- Co3V2Nb (R3m): LDA formation energy -0.23 eV per atom
- SnBeNa2S4 (Pc): r2SCAN volume 22.8 Å³ per atom
- In2Ni6MnGe4 (P6/mmm): PBE largest atomic moment 3.41 μB, magnetisation 0.00 T, size of the spin polarisation at Fermi level 0.0 %, lead of parallel spins over the best other order -61 meV per magnetic atom
- VAuF7 (Pm): r2SCAN+U magnetic moment 0.00 μB per atom
- Ta2SnO6 (C2/c): r2SCAN+rVV10 formation energy -2.79 eV per atom
- WTeO6 (R-3): HSE06 computed band gap 3.39 eV
- Ta5Co3B (P63/mcm): PBE volume 14.3 Å³ per atom
- Co5FeScP4 (Amm2): r2SCAN volume 11.3 Å³ per atom
- BeZrN2 (P3m1): PBE formation energy -1.16 eV per atom
- cadmium selenate (Cmcm): r2SCAN magnetic moment 0.00 μB per atom
- FeCo3Al2 (P-3m1): r2SCAN formation energy -0.41 eV per atom
- Ba3SrCuO5 (Pmmn): r2SCAN volume 18.0 Å³ per atom
- NiScC2 (P4/nmm): r2SCAN shear modulus 100 GPa, Young's modulus 257 GPa
- IrCaF6 (R-3): r2SCAN formation energy -2.64 eV per atom
- BaAuF (P4/nmm): r2SCAN+rVV10 volume 23.8 Å³ per atom
- CdPbSe2 (Pnma): r2SCAN+rVV10 magnetic moment 0.00 μB per atom